Simulation summary

[LAK on r2SCAN geometries] MgZnO2 in space group Pmc2₁ with 1.56% Cl substitution on the O sublattice, 6.6×10²⁰ cm⁻³, ordered alloy, periodic array of neutral dopants, site beside 2 Mg and 2 Zn, at the undoped r2SCAN lattice, site symmetry m, no spin-orbit coupling (remark: not checked against measurements; another form is close in energy, and other methods may prefer it): E_F relative to the CB edge (undoped host, equal number of excess electrons, jellium countercharge) = 0.741 eV
[ωB97X-D3(BJ)] gas-phase reaction of Ir(hfac)(CO) with SiH2Cl2 to give Ir(SiH2Cl)(hfac)Cl(CO), hfac: hexafluoroacetylacetonate: q_Hirshfeld(Ir) in the first reactant = 0.16 e, bond distance d(Si–Cl) (reactant 2, reacting bond) = 2.04 Å, MBO of the reacting Si–Cl bond in reactant 2 = 1.18, Hirshfeld partial charge on the Si atom of the second reactant = 0.35 e
[r2SCAN ΔSCF] amorphous InGaZnO_x (In/Ga/Zn molar ratio 2/3/1), Ga atom (with a share of the trapped electrons; neighbours O at 1.90, 1.97, 1.97 and 2.00 Å; nearest metal Ga at 2.91 Å; 1.83 Å from the defect) at an O vacancy (charge 0; the missing O was bonded to 1 In and 2 Ga; nearest metals In at 1.6 Å, Ga at 1.8 Å, Ga at 2.1 Å, In at 2.9 Å and In at 3.6 Å) (remark: not checked against measurements; a learned potential made the glass): E_B(Ga 2p) − ⟨E_B(Ga 2p, defect-free film)⟩ = -0.37 eV
[PBEsol on r2SCAN geometries] tetragonal Ti2CN (space group I4_1/amd), Pd_i diffusion, ordered alloy (remark: not checked against measurements): energy barrier for migration parallel to [100] = 2.26 eV, migration energy for three-dimensional diffusion = 2.56 eV, transition-state solution energy of Pd, highest saddle, vs. elemental bulk Pd = 9.92 eV, energy cost of the true interstitial over the most stable form, where it replaces a host atom on its site = 1.70 eV, activation energy for migration as a true interstitial, with no stop on a host atom's site = 0.55 eV
[DFT-HSE06] O on N's site with added H near the interface of pseudomorphic Al0.25Ga0.75N on GaN(0001), 3.4 Å into the Al0.25Ga0.75N from interface 1, the Ga face, (0001), of GaN against Al0.25Ga0.75N (remark: one site in one model; its depth differs with its charge): M_tot (spin) for charge state +2 = 0.00 Bohr magnetons
[PBE0-D3(BJ)//ωB97X-D3(BJ)] gas-phase dissociation AsH2(hmds) → AsH(hmds) + H, hmds: bis(trimethylsilyl)amido (remark: not checked against measurements): BDE at 0 K = 2.74 eV
[HISS + one-dimensional multiphonon theory with HSE06 coupling] beta-Si3N4 (space group P63/m), Al on Si's site next to interstitial H, net spin 1 μB at charge -1 and 0 μB at charge -2 (remark: one charge is never the lowest (negative U); it has rearranged away from the named sites; the pair isn't bound at some charges; one vibration describes it poorly; other routes probably dominate; depends on where the coupling is taken; such values missed their lab check badly, and real capture can be far faster): hole-capture cross section of the -2 charge state at 300 K, direct multiphonon process = 1.7e-16 cm²
[transition-state theory with Eckart tunneling on ωB97M-V//ωB97X-D3(BJ)] protonolysis reaction SiHCl3(g) + CH3SH(g) → SiHCl2SCH3(g) + HCl(g) (remark: this method missed its lab check on rates): log₁₀[k_∞(100 °C)/(cm³ molec⁻¹ s⁻¹)] = -30.8, log₁₀[k_∞(200 °C)/(cm³ molec⁻¹ s⁻¹)] = -27.3, log₁₀[k_∞(300 °C)/(cm³ molec⁻¹ s⁻¹)] = -25.0, log₁₀[k_∞(400 °C)/(cm³ molec⁻¹ s⁻¹)] = -23.3